Calculated properties

Crystal	Space group	System	Method	Remark	Surface energy [J m⁻²]
cyclooctasulfur oxide	Pca2₁	(210) slab	r2SCAN+rVV10	-	0.2
Cu₂La₃	R3̄	(112̄0) slab	r2SCAN meta-GGA	-	0.9
α-scandium	-	(112̄0) slab	r2SCAN meta-GGA	-	1.4
RhNi₃Si₄	Pm	(001) slab, NM calculation	r2SCAN meta-GGA	-	1.9
PtZr₂Si₂	Immm	(112) slab	r2SCAN meta-GGA	-	1.8
titanium orthosilicate	F4̄3m	(100) slab	r2SCAN meta-GGA	-	0.5
C₃H₃O₃N₇	P1̄	(11̄2) slab	r2SCAN+rVV10	-	0.2
Co3Be5	Im-3m	(411) surface, no spin	r2SCAN meta-GGA	-	3.0
ordered Hf₀.₅Zr₂.₅Si₂	P4/m	(120) slab	r2SCAN meta-GGA	-	2.2
ordered In₀.₁₂₅Al₀.₈₇₅N	Cm	(021) slab	r2SCAN meta-GGA	-	2.2
GaBe₂CuTe₄	I4̄2m	(102) slab	r2SCAN meta-GGA	-	0.4
Sc₆GeTe₅	C2/m	(101̄) slab	r2SCAN+rVV10	-	0.6
MgIn2Te4	I-4	(102) surface	r2SCAN+rVV10	-	0.5
GePN₃	P2₁	(111̄) slab	r2SCAN meta-GGA	may be polar	1.8
In₅As₃S₃	Cm	(133̄) slab	r2SCAN meta-GGA	may be polar	0.6
Zn₃Rb₂O₄	C2/c	(110) slab	r2SCAN meta-GGA	-	0.4